First-principles data

- Al₄HfN₆Zn (Cm): PBEsol formation energy per atom -1.33 eV per atom
- BaPb (Cmcm): PBE formation energy per atom -0.63 eV per atom [observed: formation enthalpy -150 kJ/mol]
- Cd2SnO4, (010) film, about 10 Å thick: PBEsol ionization energy 5.94 eV
- rock-salt HfN (Fm-3m), (001) surface, 9.0 Å film: PET-OMAD-S (machine-learned potential) surface energy σ 1.42 J m⁻²
- C₂GaV (R3m), Ti-on-vanadium substitution (Ti(V)), site fraction 1/7: PBEsol avg. dopant–NN distance (4 neighbors) 2.041 Å, ΔV/V (per-atom volumes) 0.950 %
- AlGaIn₄S₃Se₃ (Cm): r2SCAN+D3(BJ) conduction-band effective mass 0.31 m_e
- Al₂NbNi (I4̄m2), Ga-on-Al substitution (GaAl) (site 2 of 2), site fraction 1/18: PET-OMAD-S (machine-learned potential) substitution energy 0.05 eV
- Hf₂S₆Zr, neutral S vacancy (VS) (next to 2 Hf and 1 Zr) in a sheet, periodic cell with 27 atoms: LDA (remark: doubtful) net μ_spin per cell 0.243 μ_B, largest local magnetic moment (spin contribution) 0.021 μ_B